Calculated properties

hexagonal La2O3 (P-3m1), Si on La's site, net spin 1 μB at charge 0 and 0 μB at charge -1, in a metastable form at charge -1 by HSE (remark: one charge is never the lowest (negative U); depends on the cell's size; such energies were too low in their lab check) -> vertical photoionization energy (electron release from charge -1) 1.13 eV
gaseous RuBr3, name: ruthenium tribromide by binary-encounter-Bethe (BEB) theory on G0W0 levels//ωB97X-D3(BJ) (remark: not checked against measurements) -> peak total electron-impact ionization cross section 18.2 Å², electron energy at the peak of the ionization cross section 64 eV
alpha-germanium, monovacancy adjacent to C at a substitutional site, at the measured lattice, charge -2, spin 1, about Cs symmetry, nucleus: Ge with 4 Ge at 2.46 to 2.52 Å, 4.87 Å from the atom with the most spin, mean of 2 alike by HSE (remark: the isotropic part lacks core polarization) -> isotropic ⁷³Ge hyperfine coupling a -13.8 MHz, axial ⁷³Ge hyperfine coupling b (A∥ = a + 2b) -1.76 MHz
gas-phase ion-pair formation e⁻ + Se(NEtMe)2 → Se(NEtMe)⁻ + NEtMe⁺ (rearranged) + e⁻ by B2GP-PLYP-D3(BJ)//ωB97X-D3(BJ) (remark: not checked against measurements) -> thermochemical threshold energy at 0 K 5.52 eV